Computed values

Formula & Symmetry & System & Theory & Isomer shift (IS) at the Sn site relative to CaSnO$_3$ or SnO$_2$ [mm/s] & Mössbauer quadrupole splitting of tin [mm/s] & Electric field gradient V$_{zz}$ at Sn [×10²¹ V/m²] & η$_Q$(Sn) \\
\hline
rhombohedral SrAu$_4$Ga$_2$Sn & R$\bar{3}$m & Mössbauer hyperfine parameters of 119Sn & r²SCAN & 2.27 & -0.01 & 0.16 & 0.00 \\